Simulation summary

| crystal | symmetry | case | method | remark | surface formation energy [J/m²] |
|---|---|---|---|---|---|
| RhSn₄(0001) surface | P3₁21, No. 152 | terminated by half a layer of Sn, with Sn beneath | r2SCAN | - | 0.86 |
| Cr3RhN | Pm-3m | (110) surface, ending in half a plane of Cr over CrRhN | r2SCAN | - | 2.33 |
| PdF₄(0 1 0) surface | Fdd2, No. 43 | terminated by half a layer of F, with half a layer of F and Pd beneath | r2SCAN | The electron affinity lies outside the usual range, so it may be wrong | 0.38 |
| Pd5SnAs | P4/mmm | (112) surface, ending in 2 Pd over PdSnAs | r2SCAN | - | 1.09 |